Calculated properties

compound; case; method; remark; result
low-density a-InGaZnO4 (ρ = 5.53 g/cm³); "O atom (bonded to 1 In, 2 Ga and 1 Zn; 3.08 Å from the defect) at an O vacancy holding one H (charge +1; as H on metal; the missing O was bonded to 2 In, 1 Ga and 1 Zn; nearest metals Ga at 1.8 Å, In at 2.2 Å, In at 2.6 Å, Zn at 3.6 Å and Zn at 3.7 Å)"; LAK on r2SCAN geometries; "such values missed their lab check; a learned potential made the glass; includes a lasting rearrangement of the glass"; C_Q(¹⁷O) -3.04 MHz
amorphous 1:1:2 indium-gallium-zinc oxide; "O atom (bonded to 2 Ga and 1 Zn; 3.70 Å from the defect) at an O vacancy holding one H (charge -1; as H on metal; the missing O was bonded to 1 In, 1 Ga and 2 Zn; nearest metals In at 1.7 Å, In at 2.1 Å, Zn at 2.2 Å, Ga at 2.7 Å and Zn at 3.2 Å)"; HSE06 on r2SCAN geometries; "such values missed their lab check; a learned potential made the glass; metals trap two of the electrons, and in HSE06 such forms are almost never as stable as charge +1; includes a lasting rearrangement of the glass"; C_Q(¹⁷O) 4.44 MHz
amorphous Ga-Zn oxide (Ga:Zn = 2:1); "O atom (bonded to 2 Ga and 1 Zn; 2.88 Å from the defect) at an O vacancy holding one H (charge +1; as H on metal; the missing O was bonded to 2 Ga and 2 Zn; nearest metals Ga at 1.8 Å, Zn at 2.1 Å, Ga at 2.4 Å, Zn at 2.6 Å and Ga at 3.4 Å)"; DFT (r2SCAN); "such values missed their lab check; a learned potential made the glass"; "C_Q(¹⁷O) 5.85 MHz; EFG asymmetry parameter η 0.35"
non-crystalline In-Ga oxide of metal composition In:Ga = 1:5; O atom (bonded to 3 Ga at 1.87 to 1.97 Å), pristine, quenched model 1; HSE06 on r2SCAN geometries; "such values missed their lab check; a learned potential made the glass"; C_Q(¹⁷O) 5.75 MHz
amorphous 1:1:4 indium-gallium-zinc oxide; "O atom (of a hydroxyl; neighbours Zn at 2.01 Å (which has 4 O), In at 2.19 Å (6 O), Zn at 2.28 Å (5 O); H at 0.974 Å; 0.97 Å from the defect) at an O vacancy holding two H (charge +2; as one H on metal and a hydroxyl; the missing O was bonded to 2 Ga and 1 Zn; nearest metals Ga at 1.8 Å, Zn at 1.9 Å, Ga at 2.0 Å, Ga at 3.2 Å and Ga at 3.4 Å)"; HSE06 on r2SCAN geometries; "such values missed their lab check; a learned potential made the glass"; "C_Q(¹⁷O) -5.74 MHz; EFG asymmetry parameter η 0.75"
amorphous 3:1:2 indium-gallium-zinc oxide; "O atom (bonded to 2 In and 1 Zn; 3.76 Å from the defect) at interstitial H (charge +1; as a hydroxyl; nearest metals Zn at 2.5 Å, In at 2.5 Å, Zn at 2.7 Å, In at 2.8 Å and Ga at 3.5 Å)"; HSE06 on r2SCAN geometries; "such values missed their lab check; a learned potential made the glass; includes a lasting rearrangement of the glass"; C_Q(¹⁷O) 5.73 MHz
amorphous In-Ga-Zn oxide (In:Ga:Zn = 1:3:6); "O atom (bonded to 2 Ga and 1 Zn; 3.34 Å from the defect) at interstitial H (charge -1; as a hydroxyl; nearest metals Zn at 2.4 Å, Zn at 2.5 Å, Ga at 2.8 Å, Ga at 2.9 Å and Zn at 2.9 Å)"; LAK on r2SCAN geometries; "such values missed their lab check; a learned potential made the glass; it may ionize in a larger cell; metals trap two of the electrons, and in HSE06 such forms are almost never as stable as charge +1"; C_Q(¹⁷O) 4.44 MHz
amorphous 1:2:1 indium-gallium-zinc oxide; "O atom (bonded to 1 In and 2 Ga; 2.69 Å from the defect) at interstitial H (charge -1; as a hydroxyl; nearest metals Ga at 2.3 Å, Zn at 2.3 Å, In at 2.6 Å, Ga at 2.8 Å and Ga at 3.0 Å)"; HSE06 on r2SCAN geometries; "such values missed their lab check; a learned potential made the glass; it may ionize in a larger cell; metals trap two of the electrons, and in HSE06 such forms are almost never as stable as charge +1"; C_Q(¹⁷O) 4.33 MHz
amorphous 2:1:1 indium-gallium-zinc oxide; "O atom (bonded to 3 In; 3.28 Å from the defect) at an O vacancy (charge 0; the missing O was bonded to 3 In; nearest metals In at 1.7 Å, In at 1.9 Å, In at 2.3 Å, In at 3.1 Å and Ga at 3.3 Å)"; LAK on r2SCAN geometries; "such values missed their lab check; a learned potential made the glass"; C_Q(¹⁷O) 3.28 MHz
amorphous 10:1:1 indium-gallium-zinc oxide; O atom (bonded to 2 In and 1 Ga at 1.86 to 2.32 Å), pristine, quenched model 4; DFT (r2SCAN); "such values missed their lab check; a learned potential made the glass"; "C_Q(¹⁷O) 4.75 MHz; EFG asymmetry parameter η 0.49"
amorphous In-Ga-Zn oxide (In:Ga:Zn = 5:1:6); "O atom (bonded to 3 In and 1 Ga; 3.94 Å from the defect) at interstitial H (charge +1; as a hydroxyl; nearest metals Zn at 2.2 Å, Zn at 2.5 Å, In at 2.6 Å, In at 2.7 Å and Ga at 2.9 Å)"; HSE06 on r2SCAN geometries; "such values missed their lab check; a learned potential made the glass"; C_Q(¹⁷O) 2.00 MHz
amorphous 1:3:2 indium-gallium-zinc oxide; "O atom (bonded to 1 In and 2 Ga; 3.01 Å from the defect) at an O vacancy (charge +2; the missing O was bonded to 1 In, 1 Ga and 2 Zn; nearest metals In at 2.4 Å, Zn at 2.5 Å, Zn at 2.8 Å, Ga at 3.0 Å and Ga at 3.3 Å)"; HSE06 on r2SCAN geometries; "such values missed their lab check; a learned potential made the glass"; C_Q(¹⁷O) 4.55 MHz
amorphous In-Ga-Zn oxide (In:Ga:Zn = 4:2:3); O atom (bonded to 2 In and 1 Ga at 1.84 to 2.19 Å), defect-free, quenched sample 6; LAK on r2SCAN geometries; "such values missed their lab check; a learned potential made the glass; the sign means little, as η is near 1"; C_Q(¹⁷O) 4.43 MHz
amorphous In2O3 (a-In2O3); O atom (bonded to 3 In at 2.11 to 2.13 Å), pristine, quenched model 3; r2SCAN with semicore states; "such values missed their lab check; a learned potential made the glass"; C_Q(¹⁷O) 2.54 MHz
amorphous In-Ga oxide (In:Ga = 1:2); O atom (bonded to 2 In and 1 Ga at 1.86 to 2.11 Å), defect-free, quenched sample 1; DFT (r2SCAN); "such values missed their lab check; a learned potential made the glass"; "C_Q(¹⁷O) 4.83 MHz; EFG asymmetry parameter η 0.47"
amorphous 4:1:1 indium-gallium-zinc oxide; "O atom (bonded to 2 In, 1 Ga and 1 Zn; 3.23 Å from the defect) at an O vacancy (charge 0; the missing O was bonded to 1 In and 2 Ga; nearest metals Ga at 1.4 Å, In at 1.9 Å, Ga at 2.0 Å, In at 3.5 Å and In at 3.6 Å)"; DFT (r2SCAN); "such values missed their lab check; a learned potential made the glass"; "C_Q(¹⁷O) -3.50 MHz; EFG asymmetry parameter η 0.36"
amorphous 2:2:1 indium-gallium-zinc oxide; O atom (bonded to 2 Ga and 1 Zn at 1.80 to 2.01 Å), pristine, quenched model 4; r2SCAN with semicore states; "such values missed their lab check; a learned potential made the glass; the sign means little, as η is near 1"; C_Q(¹⁷O) 3.65 MHz
non-crystalline In-Ga oxide of metal composition In:Ga = 1:1; "O atom (neighbours Ga at 1.84 Å (which has 4 O), Ga at 1.89 Å (4 O), In at 2.23 Å (5 O); 2.31 Å from the defect) at interstitial H (charge -1; as H on metal; nearest metals Ga at 1.6 Å, In at 1.8 Å, Ga at 3.3 Å, In at 3.3 Å and In at 3.5 Å)"; HSE06 on r2SCAN geometries; "such values missed their lab check; a learned potential made the glass; usually not the lowest form at this charge; includes a lasting rearrangement of the glass"; "C_Q(¹⁷O) 5.44 MHz; EFG asymmetry parameter η 0.30"
amorphous Ga2O3 (a-Ga2O3); "O atom (bonded to 3 Ga; 3.86 Å from the defect) at interstitial H (charge +1; as a hydroxyl; nearest metals Ga at 2.4 Å, Ga at 2.5 Å, Ga at 2.6 Å, Ga at 2.7 Å and Ga at 3.2 Å)"; DFT (r2SCAN); "such values missed their lab check; a learned potential made the glass"; "C_Q(¹⁷O) 4.49 MHz; EFG asymmetry parameter η 0.53"
amorphous In-Ga-Zn oxide (In:Ga:Zn = 5:1:3); "O atom (bonded to 2 In and 1 Zn; 2.97 Å from the defect) at interstitial H (charge -1; as a hydroxyl; nearest metals Zn at 2.4 Å, In at 2.6 Å, Zn at 2.6 Å, In at 2.7 Å and Zn at 2.9 Å)"; DFT (r2SCAN); "such values missed their lab check; a learned potential made the glass; it may ionize in a larger cell; metals trap two of the electrons, and in HSE06 such forms are almost never as stable as charge +1; includes a lasting rearrangement of the glass"; "C_Q(¹⁷O) 4.86 MHz; EFG asymmetry parameter η 0.68"
amorphous 2:1:2 indium-gallium-zinc oxide; "O atom (bonded to 3 In and 1 Zn; 3.43 Å from the defect) at interstitial H (charge -1; as H on metal; nearest metals In at 1.9 Å, In at 2.0 Å, Zn at 3.1 Å, Zn at 3.3 Å and Zn at 3.5 Å)"; HSE06 on r2SCAN geometries; "such values missed their lab check; a learned potential made the glass; usually not the lowest form at this charge; includes a lasting rearrangement of the glass"; C_Q(¹⁷O) -2.80 MHz
non-crystalline In-Zn oxide of metal composition In:Zn = 1:1; O atom (bonded to 3 In and 1 Zn at 2.00 to 2.39 Å), pristine, quenched model 1; DFT (r2SCAN); "such values missed their lab check; a learned potential made the glass"; "C_Q(¹⁷O) 2.37 MHz; EFG asymmetry parameter η 0.84"
non-crystalline In-Ga oxide of metal composition In:Ga = 2:1; "O atom (bonded to 4 In; 2.72 Å from the defect) at interstitial H (charge +1; as a hydroxyl; nearest metals In at 2.4 Å, In at 2.6 Å, In at 2.7 Å, In at 2.7 Å and Ga at 2.9 Å)"; HSE06 on r2SCAN geometries; "such values missed their lab check; a learned potential made the glass; the sign means little, as η is near 1"; C_Q(¹⁷O) 3.59 MHz